Computed values

## tetragonal ordered Mg₀.₂Hg₀.₈S(0 0 1) slab in I4̄m2
r²SCAN+rVV10 results
remark: may be polar
surface energy: 1.5 J/m²

## Rb2MgHfO2F4 in P4/mmm, (001) surface
r²SCAN results
surface energy: 0.5 J/m²

## monoclinic MgCdIn₂I₆(0 1 0) slab in P2₁/m
r²SCAN+rVV10 results
surface energy: 0.3 J/m²

## cubic Mn₃Os₄Si(1 1 0) slab in Im3̄m
r²SCAN results
surface energy: 2.7 J/m²

## tetragonal MoO(SO₄) in P4/n, (1 0 1)-oriented surface
r²SCAN results
surface energy: 0.6 J/m²

## orthorhombic LiSr₄AgAs₂Te₂(1 8 3) slab in Pmmn
r²SCAN+rVV10 results
surface energy: 0.8 J/m²

## monoclinic Pd₇B₄(2 0 1̄) slab in C2/c
r²SCAN results
surface energy: 1.5 J/m²

## hexagonal Nb₃TeS₃(123̄0) slab in P6₃/m
r²SCAN+rVV10 results
surface energy: 0.8 J/m²

## Pt3Au in P4/mmm, (001) surface
r²SCAN results
surface energy: 1.1 J/m²

## orthorhombic dicopper sulfide(0 1 0) slab in Cmcm
r²SCAN results
surface energy: 0.4 J/m²

## orthorhombic ordered MgTe₀.₅S₀.₅(1 0 0) slab in Pna2₁
r²SCAN+rVV10 results
surface energy: 0.6 J/m²

## cubic Na₃BaMo₄O₁₂(3 1 0) slab in Im3̄
r²SCAN results
surface energy: 1.2 J/m²